First-principles data

Calculations on Pb on the P site (PbP) (next to 2 P) in tetragonal HgP<sub>2</sub> in P4<sub>3</sub>2<sub>1</sub>2 (1 in every 32 substituted) with DFT-PBEsol yield a substitutional energy of 1.40 eV.
With DFT-PBEsol, we obtain for S on the O site (SO) (5-fold site) in monoclinic Ba<sub>2</sub>YZrO<sub>6</sub> in C2/m (1 in every 18 substituted) an electronic DOS in a window of about ±0.4 eV centered on the Fermi energy of 0.836 states/eV per atom.